Within DD-PBE0 on HSE06 geometries, the oxygen-vacancy pair (O_C–V_C) in 4H-SiC (4H polytype, charge +1, spin 1/2, on the hexagonal site of C and the quasi-cubic site of C, about Cs symmetry, nucleus: Si with 3 C at 1.87 to 1.91 Å and 1 Si at 2.62 Å, with the most spin, mean of 2 alike) is found to have a net spin on the atom (in its Voronoi cell) of 0.221 electrons.

Within HSE06, Pt on Si's site in diamond cubic Si in Fd-3m (charge -1, spin 1/2, about C1 symmetry, nucleus: Pt with 4 Si at 2.31 to 2.34 Å, part of the defect and with the most spin) (remark: not the lowest state that a search found; the ground state is unsure) is found to have a net spin on the atom (in its Voronoi cell) of 0.237 electrons, a net s spin on the atom (in its PAW sphere) of -0.001 electrons, a net p spin on the atom (in its PAW sphere) of 0.026 electrons and a net d spin on the atom (in its PAW sphere) of 0.080 electrons.

Mg on Hf's site in monoclinic HfO2 in P21/c (charge -1, spin 1/2, about C1 symmetry, nucleus: Hf with 7 O at 2.04 to 2.23 Å, 2.23 Å from the atom with the most spin) was studied in r²SCAN on HSE06 geometries (remark: this charge is never the stable one), where its net spin on the atom (in its Voronoi cell) equals -0.012 electrons.

A phosphorus atom occupying a nitrogen lattice site in beta-Si3N4 (charge +1, spin 1/2, on the N site with 3 Si at a mean 1.73 Å, about C3h symmetry, nucleus: Si with 4 N at 1.73 to 1.76 Å, 3.38 Å from the atom with the most spin, mean of 6 alike) was studied in r²SCAN on HSE06 geometries (remark: this charge is never the stable one), where its net spin on the atom (in its Voronoi cell) equals 0.000 electrons.